First-principles data

PBEsol on HSE06 geometries gives a S-for-O substitution complexed with a Lu-for-Hf substitution in monoclinic HfO2 (charge 0, spin 1/2, on the O site with 3 Hf at a mean 2.08 Å, about C1 symmetry, nucleus: Hf with 6 O at 2.05 to 2.23 Å and 1 S at 2.44 Å, 2.44 Å from the atom with the most spin) (remark: this charge is never the stable one; the isotropic part lacks core polarization) an isotropic component of the ¹⁷⁷Hf hyperfine tensor of 8.72 MHz and a ¹⁷⁷Hf dipolar HFC A_dip (A∥ = A_iso + 2A_dip) of 3.00 MHz.